DFT results

compound & system & theory & remark & ΔE_ads relative to the clean surface (positive = weaker adsorption) [eV] \\
\hline
chd adsorbed on Mo(110) precovered with 1.1 PhMe per nm² & 1.75 nm² cell, chd: 1,3-cyclohexadiene & rev-vdW-DF2 & this method missed its lab check on clean surfaces; the clean surface's cell may differ in width & 0.13 \\
Rh(C2H4)2(acac) adsorbed on Rh(111) precovered with 5.1 C2H5 per nm² & 1.57 nm² cell, acac: acetylacetonate & r²SCAN+rVV10//rev-vdW-DF2 & the same calculation in rev-vdW-DF2 missed its lab check on clean surfaces; it may split as it lands; the slab's lower magnetic state isn't used; it binds differently on the clean surface & 2.33 \\
CH3 on Cp-precovered Ir(111) (1.9 Cp/nm²) & simulation cell of 1.61 nm² in the surface plane & r²SCAN+rVV10//rev-vdW-DF2 & the same calculation in rev-vdW-DF2 missed its lab check on clean surfaces; the layer has a lower arrangement that the search missed; the clean surface's cell may differ in width & 0.06 \\
CH3O(ad) on a Ru(0001) slab preloaded with 2.5 acac ligands per nm² & 1.59 nm² cell, acac: acetylacetonate & RPBE//rev-vdW-DF2 & the same calculation in rev-vdW-DF2 missed its lab check on clean surfaces; the clean surface's cell may differ in width & 0.36 \\